Cu4P3S4 (P-1) was studied in MACE-MPA-0 (machine-learned potential), where its cell volume per atom equals 19.0 A^3/atom.
Ru2Co5Ni (I4/mmm) was studied in LDA (remark: without LO-TO splitting), where its highest phonon wavenumber at q = 0 (without LO–TO splitting) equals 298 cm-1.
C24H18N6 (P-1) (-1.2% biaxial strain in the (010) plane) was studied in rVV10 (remark: doubtful: the gap is so narrow that the bands may be crossed or inverted), where its calculated Eg equals 0.14 eV.
Within GGA-PBEsol, keatite (SiO2) (P4_32_12) (remark: doubtful) is found to have a harmonic mean of the directional hole effective masses of 3.191 m0.